formula, system, functional, remark, C_Q(¹⁷O) [MHz], electric field gradient asymmetry parameter
low-density amorphous InGaZnO4 (4.75 g/cm³), "O atom (bonded to 2 In and 1 Zn; 3.67 Å from the defect) at an O vacancy holding one H (charge -1; as H on metal; the missing O was bonded to 1 In, 1 Ga and 2 Zn; nearest metals Zn at 1.7 Å, Ga at 2.0 Å, Zn at 2.3 Å, In at 2.5 Å and Zn at 3.2 Å)", r²SCAN, "such values missed their lab check; a learned potential made the glass; it may ionize in a larger cell; metals trap two of the electrons, and in HSE06 such forms are almost never as stable as charge +1", -5.44, 0.86